1. TaC (Fm-3m), randomly placed W atoms on Ta sites, 2.9 per 100 lattice sites, or 6% of the Ta sites: DFT-PBEsol typical distance from W to the nearest W 4.75 Å, typical distance from W to the nearest Ta 3.09 Å, typical distance from W to the nearest C 2.19 Å, typical distance from Ta to the nearest Ta 3.12 Å, typical distance from Ta to the nearest C 2.21 Å, typical distance from C to the nearest C 3.13 Å
2. amorphous SiO2 with 4.1 OH per nm², band of the antisymmetric Si-C stretch of CH3 bonded to Si (mixed with the skeletal bend at Si bonded to two C and two O; rock of CH3 bonded to Si; one mode per cell) at the reacting site after the step O-H* + O-SiMe2(NMe2)* → (O)2SiMe2* + HNMe2 (earlier: SiMe2(NMe2)2 binds at O-H and loses NMe2 as HNMe2), 1.5 nm² cell: DFT-PBEsol (remark: such values missed their lab check in r2SCAN+rVV10; one small patch, and a learned potential made the glass; the product may have lower forms) harmonic wavenumber 806 cm-1
3. gaseous RuH2(CO)⁻, anion of: carbonyldihydridoruthenium: ωB97M-V//ωB97X-D3(BJ) ground-state spin multiplicity 2
4. wolfram (W) (Im-3m), one iodine atom captured by a single vacancy, iodine uptake from HI with H2 evolution, at a site bordered by 14 W, counting the cost of creating the vacancy: PBEsol on rescaled r2SCAN geometries (remark: not checked against measurements) solution energy (without zero-point energy) 4.38 eV, solution energy (with zero-point energy from r2SCAN) 4.40 eV